Calculated properties

## low-density amorphous InGaZnO$_{4}$ (4.75 g/cm³), O atom (bonded to 2 In, 1 Ga and 1 Zn; 3.03 Å from the defect) at an O vacancy (charge 0; the missing O was bonded to 1 In and 3 Zn; nearest metals Zn at 1.6 Å, In at 1.6 Å, Zn at 2.3 Å, Zn at 3.0 Å and Zn at 3.1 Å)
r²SCAN results
remark: not checked against measurements; a learned potential made the glass; includes a lasting rearrangement of the glass; with the core hole its sign may differ
initial-state O 1s binding-energy shift (relative to its element's mean in the defect-free film): 0.14 eV
initial-state O 1s binding-energy shift (relative to the same atom without the defect): -0.20 eV